Compound & Method & Remark & Reaction energy relative to isolated adsorbed species, without coadsorbate interactions [eV] \\
\hline
the reaction NHN* → NH* + N* on Mo(110) & r2SCAN+rVV10//rev-vdW-DF2 & not checked against measurements & -2.31 \\